First-principles data

Task: estimate the optB88-vdW result for Zr$_{4}$PdZn [#123].
Answer: V/N 20.1 Å³/atom

Task: estimate the optPBE-vdW result for ZrNb$_{2}$WS$_{8}$ [#156].
Answer: V/N 20.7 Å³/atom

Task: estimate the HSE06 result for Ti2ZnPb [P4/mmm].
Answer: V/N 17.7 Å³/atom

Task: estimate the r2SCAN result for ordered YAgSe$_{1.5}$S$_{0.5}$ [#8] (at 6 GPa).
Answer: V/N 22.6 Å³/atom